DFT results

| Crystal | Symmetry | Case | Functional | Result |
|---|---|---|---|---|
| VNi<sub>2</sub>Ag | P4/mmm | on the lattice of VPd2Ag | r2SCAN+rVV10 | density of states within about 0.2 eV of the Fermi level 1.056 states/eV per atom; mean Fermi velocity 2.487 10⁵ m/s |
| Zr<sub>4</sub>C<sub>3</sub>N | Pm-3m | - | BEEF-vdW | density of states within about 0.2 eV of the Fermi level 0.208 states/eV per atom |
| HfCoNiSi2 | I-4m2 | - | rVV10 | density of states within about 0.2 eV of the Fermi level 0.578 states/eV per atom; spin polarisation near the Fermi level 2.90 %; largest spin moment on one atom 0.537 μB |
| InRuAs | P-62m | on the lattice of MgRuAs | SCAN | density of states within about 0.2 eV of the Fermi level 0.559 states/eV per atom |
| Hf<sub>2</sub>Al | P-62m | - | DFT-HSE06 | density of states within about 0.2 eV of the Fermi level 0.344 states/eV per atom; shear modulus (Hill average) 78.58 GPa; Young's modulus (Hill average) 191.3 GPa; elastic constant C11 197.7 GPa; elastic constant C12 51.24 GPa; elastic constant C13 79.09 GPa |
| BaCo<sub>2</sub>Sb<sub>2</sub> | I4/mmm | on the lattice of BaRh2Sb2 | TM | density of states within about 0.2 eV of the Fermi level 0.719 states/eV per atom; spin polarisation near the Fermi level 19.26 %; largest spin moment on one atom 0.622 μB |
| Ta<sub>2</sub>W<sub>2</sub>Cu | I4/mmm | - | MS-B86bl | density of states within about 0.2 eV of the Fermi level 0.609 states/eV per atom |
| Ta2NbAsP2 | Amm2 | -3% uniaxial strain along [001], other dimensions held | DFT-PBEsol | density of states within about 0.2 eV of the Fermi level 0.153 states/eV per atom; energy relative to the unstrained cell 13.57 meV/atom; uniaxial stress, positive in tension -9.223 GPa |
| Pt7Ni2 | P-31m | at 5 GPa | PBEsol+SOC | density of states within about 0.2 eV of the Fermi level 1.631 states/eV per atom; largest spin moment on one atom 0.737 μB; largest orbital moment on one atom, in size 0.119 μB |
| Pd<sub>2</sub>Tl<sub>3</sub> | P-3m1 | - | DFT-r2SCAN | density of states within about 0.2 eV of the Fermi level 0.294 states/eV per atom |
| Hf<sub>2</sub>ZrN | Cmmm | +2.4% uniaxial strain along [010] | rMS-RPBEl | density of states within about 0.2 eV of the Fermi level 0.449 states/eV per atom; mean Fermi velocity 3.893 10⁵ m/s; energy relative to the unstrained cell 6.113 meV/atom; uniaxial stress, positive in tension 4.632 GPa |
| Ta3NbRh4In2 | Amm2 | +1.6% biaxial strain in the (010) plane | DFT-PBEsol | density of states within about 0.2 eV of the Fermi level 0.794 states/eV per atom; energy relative to the unstrained cell 6.584 meV/atom; mean in-plane stress, positive in tension 3.985 GPa |